## [Ba(C5H7O2)(H2O)7]+ in aqueous media, distorted tricapped trigonal prismatic, singlet, ligand bound by 2 carbonyl O; ligand, in any protonation state: acetylacetonate
ωB97M-V/SMD//B3LYP-D4 with no outer waters results
lowest Wiberg bond order from Ba to the ligand's carbonyl O: 0.04
highest Wiberg bond order from Ba to the ligand's carbonyl O: 0.05
smallest Wiberg bond order among the Ba–OH2 bonds: 0.03
highest Wiberg bond index (WBI) between Ba and a coordinated water molecule: 0.04